Simulation summary

compound, symmetry, experiment, theory, computed band gap [eV]
CuSiPS, R3m, -, TASK, 0.67
SiO2, C2/m, "SiO2 (quartz, P3121): band gap = 9.0 eV (approximate)", hybrid DFT (HSE06), 8.13